Simulation summary

## low-density a-InGaZnO$_4$ model with ρ = 4.75 g·cm⁻³, O atom (bonded to 2 In, 1 Ga and 1 Zn; 3.35 Å from the defect) at an O vacancy (charge 0; the missing O was bonded to 1 In and 2 Ga; nearest metals In at 1.6 Å, Ga at 1.6 Å, Ga at 2.5 Å, Ga at 3.3 Å and Ga at 3.6 Å)
DFT-r2SCAN results
remark: not checked against measurements; a learned potential made the glass; includes a lasting rearrangement of the glass; with the core hole its sign may differ
ΔE$_B$(O 1s, initial state) with respect to the pristine-film O average: 0.49 eV
initial-state O 1s core-level binding energy shift relative to the same atom in the defect-free structure: 0.00 eV